First-principles data

compound, space group, case, measured, functional, remark, result
tetragonal Zn2TiO4, -, -, "Zn2TiO4 (cubic inverse spinel, Fd-3m): optical gap 3.56 eV (direct Tauc plot, phase assigned within multiphase powder, diffuse reflectance Tauc plot)", DFT-HSE06, -, computed VBM–CBM gap 4.17 eV
Zn2SnGeSb4, I-4, -, -, HSEsol, -, E_f -0.07 eV/atom
Zr4CN3, R-3m, (01-15) face, -, DFT-r2SCAN, -, surface energy γ 1.95 J/m^2
HgIn2Se3, R3m, -, -, r²SCAN+rVV10, -, ρ 6.25 g/cm^3; energy relative to the most stable decomposition products 127 meV/atom; cohesive energy per atom 2.79 eV/atom
HgBeS2, I-42d, (110) face, -, DFT-r2SCAN, -, surface energy γ 0.41 J/m^2
Be2GeSiN4, I-4, -, -, DFT-r2SCAN, -, conduction-band density of states effective mass 0.65 m_0; hole density-of-states effective mass 2.68 m_0; minimum interband spacing to the next-higher band over near-edge electron states 0.00 eV; lightest principal electron mass 0.31 m_0; electron effective mass in the heaviest direction 0.46 m_0; abs(E_c↑ − E_c↓) 0.00 eV
Sr2PrInSe5, Cmc21, -, -, DFT-HSE06, 4f levels left out, computed VBM–CBM gap 2.12 eV
NaB6, Pm-3m, -, -, "Meep, on r²SCAN", -, WGP extinction ratio at 365 nm 0.8 dB; 365 nm transmittance as a wire-grid polarizer 94 %